First-principles data

| Formula | Space group | System | Theory | Remark | Result |
|---|---|---|---|---|---|
| Y2Ag2Te3Se | P-3m1 | - | PBEsol | doubtful: the gap is so narrow that the bands may be inverted | electron effective mass 0.26 m_e |
| Ti (titanium) | P6/mmm | substitutional Sr impurity (11-fold site), substitution level 1/36 | r²SCAN | - | density of states within about 0.4 eV of the Fermi level 1.073 states/eV per atom |
| Hf2Zn3Ga | Fmmm | Al substituting for Zn (site 2 of 2), substitution level 1/18 | r²SCAN | - | lattice constant a 6.323 Å; lattice constant b 8.522 Å; lattice constant c 14.76 Å; mean distance from the doped site to its 3 nearest neighbours 2.480 Å; change in volume per atom 0.233 % |
| HfNiGa | P-62m | - | r²SCAN | - | density of states within about 0.2 eV of the Fermi level 0.272 states/eV per atom |